{"compound": "Ti3Mo5", "space_group": "Pbam", "method": "r2SCAN", "density of electronic states g(E) within roughly 0.4 eV on either side of the Fermi level [states/eV per atom]": 0.888, "relative energy E_rel (reference: Cmmm structure) [meV per atom]": 34.13}
{"compound": "Lu6In2N", "space_group": "Fm-3m", "method": "r2SCAN", "volume [A^3/atom]": 23.3}
{"compound": "PtS2O8", "space_group": "C2/m", "method": "DD-PBE0", "energy at which optical absorption first reaches 10 per micrometre [eV]": 4.902, "optical reflectance for 589 nm light [%]": 9.717, "real part of the complex refractive index at 589 nm": 1.906, "extinction coefficient at 589 nm": 0.000, "real part of the complex refractive index at 193 nm": 1.953, "extinction coefficient at 193 nm": 1.477}
{"compound": "Nb3Hf3GeSi2", "space_group": "P-62m", "method": "PBEsol", "theoretical bandgap energy [eV]": 0.00}
{"compound": "Mn2Ga3", "space_group": "P-3m1", "system": "-2.4% biaxial strain in the (0001) plane", "method": "PBEsol", "density of electronic states g(E) within roughly 0.2 eV on either side of the Fermi level [states/eV per atom]": 0.626, "spin polarization near the Fermi level [%]": 26.81, "highest spin moment of any atom [μB]": 1.614, "magnetocrystalline anisotropy K per atom (K > 0 for an easy axis) [meV per atom]": 0.028, "Ku [MJ/m³]": 0.325, "orbital magnetic moment of the most magnetic element [μB]": 0.021}
{"compound": "Sn2GeSi", "space_group": "R-3m", "system": "-1.2% biaxial strain in the (11-20) plane", "method": "r2SCAN", "remark": "doubtful", "strain energy Es [meV per atom]": 2.785}
{"compound": "C4HN5", "space_group": "P2_1/c", "system": "+2.4% biaxial strain parallel to (010), zero out-of-plane strain", "method": "r²SCAN+D3(BJ)", "me* [m₀]": 3.00}
{"compound": "KIrSe2", "space_group": "P-3m1", "method": "PBEsol", "remark": "without LO-TO splitting", "highest Γ-point phonon frequency [cm^-1]": 221}
{"compound": "HfSnPtS6", "space_group": "P3m1", "system": "at the lattice parameters of HfSnPtSe6", "method": "GW (G0W0 from r²SCAN)", "theoretical Eg^dir [eV]": 2.294}
{"compound": "Pt7In", "space_group": "Fm-3m", "method": "BLYP", "formation energy per atom [eV atom⁻¹]": -0.16}
{"compound": "Ge3ZrO8", "space_group": "P-42m", "method": "GW (G0W0 from HSE06)", "theoretical Eg^dir [eV]": 4.236}
{"compound": "CaP2O4", "space_group": "I4/mmm", "method": "SCAN", "volume [A^3/atom]": 11.6}
{"compound": "HfCuSi", "space_group": "Pnma", "method": "PBEsol", "volume [A^3/atom]": 14.8}
{"compound": "In4GaScN6", "space_group": "P3", "method": "GFN1-xTB (tight binding)", "min. optical phonon freq. at Γ (imag. as negative) [cm^-1]": 70.71}
{"compound": "GeSc2S4", "space_group": "I-4m2", "method": "r2SCAN", "crystal density [g/cm3]": 3.346, "avg. NN distance rNN [Å]": 2.556, "lattice constant a [Å]": 5.248, "unit cell dimension c [Å]": 10.48, "mean distance between the scandium site and the 6 closest atoms [Å]": 2.598}
{"compound": "BaNiS3", "space_group": "P6_3/mmc", "method": "LDA", "theoretical bandgap energy [eV]": 0.00}